Calculated properties

[optB88-vdW] Fe4Mn2CoPt [P4/mmm] (remark: doubtful: it includes the strain energy of another functional's geometry): heat of formation = 0.06 eV atom⁻¹